Calculated properties

Task: estimate the r²SCAN + T-matrix and Boltzmann transport result for O on the As site in zincblende GaAs (q = +1, defect density 1×10²⁰ cm⁻³, without phonon-carrier scattering) (remark: this method missed its lab check on dopants that give free carriers; the defect's scattering is probably a little low).
Answer: lattice thermal conductivity at 300 K (with only the defect's force-constant change) 20.5 W/(m K)

Task: estimate the r²SCAN + T-matrix and Boltzmann transport result for interstitial O in 4H-SiC (P63mc) (4H polytype, neutral, 1e20 defects/cm³, averaged over directions) (remark: this method missed its lab check; rough, as an atom is too loosely held to be harmonic; its structure depends on the supercell's size).
Answer: lattice thermal conductivity at 300 K (free paths limited by boundaries to 20 nm) 27.3 W/(m K), lattice thermal conductivity at 300 K (free paths limited by boundaries to 100 nm) 65.3 W/(m K) and lattice thermal conductivity at 300 K (free paths limited by boundaries to 1000 nm) 140 W/(m K)

Task: estimate the r²SCAN + T-matrix and Boltzmann transport result for In on the Ga site in cubic GaSb (charge q = 0, n_def = 1×10²⁰ cm⁻³) (remark: this method missed its lab check).
Answer: lattice thermal conductivity at 300 K (free paths limited by boundaries to 20 nm) 4.03 W/(m K), lattice thermal conductivity at 300 K (free paths limited by boundaries to 100 nm) 8.63 W/(m K) and lattice thermal conductivity at 300 K (free paths limited by boundaries to 1000 nm) 17.0 W/(m K)

Q: What does HSE06 (partly with r²SCAN force constants) + T-matrix and Boltzmann transport give for Sc on the Al site in α-Al2O3 (R-3c, no. 167) (charge q = 0, n_def = 1×10²⁰ cm⁻³) (remark: the same calculation in r2SCAN missed its lab check)?
A: The lattice thermal conductivity at 300 K (perpendicular to c) is 32.9 W/(m K) and the lattice thermal conductivity at 300 K (along c) is 33.5 W/(m K).

Q: What does HSE06 (partly with r²SCAN force constants) + T-matrix and Boltzmann transport give for Si on the Sb site in AlSb (F-43m, no. 216) (q = -1, defect density 1×10²⁰ cm⁻³, without phonon-carrier scattering) (remark: the same calculation in r2SCAN missed its lab check on dopants that give free carriers; the defect's scattering is probably a little low)?
A: The lattice thermal conductivity at 300 K (with only the defect's force-constant change) is 60.5 W/(m K).

Q: What does r²SCAN + T-matrix and Boltzmann transport give for a Li interstitial in α-Ga2O3 (R-3c, no. 167) (q = +1, defect density 1×10²⁰ cm⁻³, without phonon-carrier scattering) (remark: this method missed its lab check on dopants that give free carriers; the defect's scattering is probably a little low)?
A: The lattice thermal conductivity at 300 K (perpendicular to c) is 15.1 W/(m K) and the lattice thermal conductivity at 300 K (along c) is 15.9 W/(m K).

Q: What does PBEsol (partly with r²SCAN force constants) + T-matrix and Boltzmann transport give for a substitutional In atom in C (Fd-3m, no. 227) (defect charge +1, spin moment 2 μB, phonon-electron scattering not included) (remark: the same calculation in r2SCAN missed its lab check on dopants that give free carriers; leaves out scattering by the defect's spin or reorientation; rough, as its spin state depends on the k-points)?
A: The lattice thermal conductivity at 300 K (1e17 defects/cm³) is 2270 W/(m K), the lattice thermal conductivity at 300 K (1e18 defects/cm³) is 2020 W/(m K), the lattice thermal conductivity at 300 K (1e19 defects/cm³) is 1210 W/(m K) and the lattice thermal conductivity at 300 K (1e20 defects/cm³) is 359 W/(m K).

Task: estimate the r²SCAN + T-matrix and Boltzmann transport result for Al on Mg's site in MgO (Fm-3m) (charge +1, no free-carrier scattering) (remark: this method missed its lab check on dopants that give free carriers; the defect's scattering is probably a little low).
Answer: lattice thermal conductivity at 300 K (1e17 defects/cm³) 53.8 W/(m K), lattice thermal conductivity at 300 K (1e18 defects/cm³) 53.7 W/(m K), lattice thermal conductivity at 300 K (1e19 defects/cm³) 53.3 W/(m K), lattice thermal conductivity at 300 K (1e20 defects/cm³) 49.9 W/(m K) and lattice thermal conductivity at 300 K (1e21 defects/cm³) 36.1 W/(m K)